Computed values

| Crystal | Symmetry | System | Functional | Remark | Result |
|---|---|---|---|---|---|
| (0 0 1) CaAs₂ surface | Pnma, no. 62 | t_film = 5.2 Å | mBEEF | doubtful: it includes the strain energy of another functional's geometry | surface energy 0.64 J/m2 |
| La3AlO6 | Cmc21 | Br substituting for O (site 3 of 4), 1 in 24 | GGA-PBEsol | - | net spin moment of the cell 1 μB; largest spin moment on one atom 0.065 μB |